Computed values

the orthorhombic RbO(011)/cubic Si(100) heterointerface, fit 3 was studied in r²SCAN+rVV10 with HSE06 band edges, where its valence offset (film less substrate) equals -0.425 eV and its conduction offset (film less substrate) equals 1.96 eV.

Within r²SCAN+rVV10 with HSE06 band edges, the hexagonal WS₂(0001)/cubic PbTe(100) heterointerface is found to have a valence offset (film less substrate) of -0.685 eV and a conduction offset (film less substrate) of 0.434 eV.

Within r²SCAN+rVV10 with HSE06 band edges, the t-HfO₂(001)/tetragonal Ag₂BaGeS₄(001) heterointerface is found to have a valence offset (film less substrate) of -3.00 eV and a conduction offset (film less substrate) of 1.68 eV.

rhombohedral SmSI(0001) on a cubic GaAs(111)B substrate, fit 2 was studied in r²SCAN+rVV10, where its work of separation equals 0.193 J/m², its shortest distance across equals 2.96 Å and its interface dipole equals -0.842 eV.

tetragonal ZnF₂(110) on a cubic Si(110) substrate was studied in r²SCAN+rVV10, where its work of separation equals 1.43 J/m², its shortest distance across equals 1.71 Å and its interface dipole equals 0.434 eV.

Within r²SCAN+rVV10, orthorhombic MoO₃(100) on a cubic InAs(100) substrate is found to have a work of separation of 0.404 J/m², a shortest distance across of 2.26 Å and an interface dipole of 2.04 eV.

Within HSE06+SOC, the In₀.₅Al₀.₁₈₇₅Ga₀.₃₁₂₅P–Al₀.₈₁₂₅Ga₀.₁₈₇₅As₀.₁₈₇₅P₀.₇₅Sb₀.₀₆₂₅ heterointerface on a (001) GaAs substrate is found to have an electron barrier from the first layer into the second of -0.374 eV, a hole barrier from the first layer into the second of -0.0764 eV, a calculated first layer's gap of 2.16 eV and a calculated second layer's gap of 1.71 eV.

Within r²SCAN+rVV10 with HSE06 band edges, the hexagonal ZnO(11-20)/rhombohedral ZnSnF₆(01-12) heterointerface is found to have a valence offset (film less substrate) of 2.21 eV and a conduction offset (film less substrate) of -1.59 eV.